Crystal, Symmetry, Functional, Remark, Calculated smallest direct gap [eV]
TiPtSSe3, Pm, HSE12s, -, 1.095
ordered In0.75Al0.25Sb, R3m, rMS-RPBEl, doubtful: the gap is so narrow that the bands may be crossed or inverted, 0.017